Calculated properties

gaseous Mo(CO)5(NMe3)⁺, cation of: pentacarbonyl(trimethylamine)molybdenum / ωB97M-V//ωB97X-D3(BJ) / lowest-energy spin multiplicity 2